{"formula": "CaScAu₄", "sg": "P4/mmm", "case": "(101) surface, film thickness 13.3 Å", "xc": "HSE06", "computed E_gap [eV]": 0.00}
{"formula": "YTaGe", "sg": "P4/nmm", "case": "(100) surface, 6.0 Å film", "xc": "HSE06", "computed E_gap [eV]": 0.00}
{"formula": "LaNb₂Al₄", "sg": "I4/mmm", "xc": "HSE03", "computed E_gap [eV]": 0.00}
{"formula": "scandium(III) sulfide", "sg": "R3̄c", "case": "(101̄0) surface, film thickness 5.5 Å", "experiment": "bulk Sc2S3 (Fddd): band gap = 2.8 eV", "xc": "r²SCAN", "computed E_gap [eV]": 2.18}
{"formula": "La₆Sn₃O₂", "sg": "I4/mmm", "case": "(101) surface, film thickness 4.8 Å", "xc": "r²SCAN", "computed E_gap [eV]": 0.00}
{"formula": "PtNi₃", "sg": "C2/m", "case": "(010) surface, film thickness 3.9 Å", "xc": "PBEsol", "computed E_gap [eV]": 0.00}
{"formula": "GaAl₃BAs₅", "sg": "Imm2", "xc": "HSE12s", "computed E_gap [eV]": 1.43}
{"formula": "NiHfAs2", "sg": "P4/nmm", "case": "(100) surface, 9.5 Å film", "xc": "LDA", "computed E_gap [eV]": 0.00}